Calculated properties

According to DFT-r2SCAN, K2PbSeTe (space group No. 2) has a theoretical largest Eg near the Fermi energy of 1.382 eV and a theoretical HOMO-LUMO gap of 1.382 eV.
According to mBEEF, a neutral cesium-site vacancy (V_Cs) in Cs2AsBr5 (space group No. 107) (calculated in a cell of 32 atoms) has a theoretical largest Eg near the Fermi energy of 2.883 eV and a theoretical HOMO-LUMO gap of 0.000 eV.
At the DFT-PBEsol level, sulfur incorporated on the oxygen sublattice (S_O) (5-fold site) in orthorhombic perovskite ytterbium orthochromite (site fraction 1/24) (remark: 4f levels left out; 4f moments left out) shows a theoretical largest Eg near the Fermi energy of 0.896 eV and a theoretical HOMO-LUMO gap of 0.896 eV.
At the DD-RSH-CAM level, α-MoO3 (space group Pnma) shows a theoretical largest Eg near the Fermi energy of 4.186 eV and a theoretical HOMO-LUMO gap of 4.186 eV. In the lab, it shows a band gap of 2.9 eV.